First-principles data

With ωB97M-V//ωB97X-D3(BJ), we obtain for the formation of the TiCl⁺/H⁻ ion pair in electron collisions with free TiHCl molecules (remark: not checked against measurements) a thermochemical threshold energy at 0 K of 9.00 eV. Calculations on the gas-phase dissociative ionization e⁻ + AlH3(NEtMe2) → AlH3⁺ + NEtMe2 + 2 e⁻ with PBE0-D3(BJ)//ωB97X-D3(BJ) (remark: not checked against measurements) yield a thermochemical threshold energy at 0 K of 11.57 eV. With B2GP-PLYP-D3(BJ)//ωB97X-D3(BJ), we obtain for the gas-phase dissociative ionization e⁻ + Sn(iPr)(NMe2)3 → Sn(NMe2)3⁺ + iPr + 2 e⁻ (remark: not checked against measurements) a thermochemical threshold energy at 0 K of 8.55 eV. Calculations on the electron-attachment-induced cleavage of vapor-phase TaCl2I into neutral TaCl2 and the atomic iodine anion with B2GP-PLYP-D3(BJ)//ωB97X-D3(BJ) (remark: not checked against measurements; a ground state's spin is unsure) yield a thermochemical threshold energy at 0 K of 0.52 eV. With PBE0-D3(BJ)//ωB97X-D3(BJ), we obtain for the appearance of H⁺ from gaseous CF3COOH under electron impact (co-products: CF3CO2 + 2 e⁻) (parent molecule: trifluoroacetic acid) a thermochemical threshold energy at 0 K of 18.23 eV. With PBE0-D3(BJ)//ωB97X-D3(BJ), we obtain for the gas-phase dissociative ionization e⁻ + InHMe2 → InMe2 + H⁺ + 2 e⁻ (remark: not checked against measurements) a thermochemical threshold energy at 0 K of 16.52 eV. With PBE0-D3(BJ)//ωB97X-D3(BJ), we obtain for the appearance of Cl⁺ from gaseous CHCl2I under electron impact (co-products: CHClI + 2 e⁻) a thermochemical threshold energy at 0 K of 16.04 eV. Calculations on the gas-phase dissociative ionization e⁻ + GaMe(AsH3) → Ga(AsH3) + CH3⁺ + 2 e⁻ with PBE0-D3(BJ)//ωB97X-D3(BJ) (remark: not checked against measurements) yield a thermochemical threshold energy at 0 K of 12.48 eV. With CCSD(T)//ωB97X-D3(BJ), we obtain for the gas-phase DI process e⁻ + RuI(CO) → 2e⁻ + RuI⁺ + CO (remark: not checked against measurements; a ground state's spin is unsure) a thermochemical threshold energy at 0 K of 9.64 eV. With r²SCAN-D4//ωB97X-D3(BJ), we obtain for the gas-phase dissociative electron attachment e⁻ + TeEtCl → TeEt + Cl⁻ (remark: not checked against measurements) a thermochemical threshold energy at 0 K of -0.89 eV. With ωB97M-V//ωB97X-D3(BJ), we obtain for the gas-phase dissociative electron attachment e⁻ + SiMe2(iBu) → SiMe2 + iBu⁻ (remark: not checked against measurements) a thermochemical threshold energy at 0 K of 2.39 eV. With r²SCAN-D4//ωB97X-D3(BJ), we obtain for the gas-phase dissociative electron attachment e⁻ + InH2(NMe2) → InH(NMe2) + H⁻ (remark: not checked against measurements) a thermochemical threshold energy at 0 K of 2.25 eV.